DFT-r2SCAN run on PtPd9La3B2 in P-3m1 finished: L* value = 76, a* value = 0.00, b* value = 5, chroma C* = 5
DFT-r2SCAN run on Ti5Zn in P-62m finished: L* value = 80, a* value = -1, b* value = 2, chroma C* = 2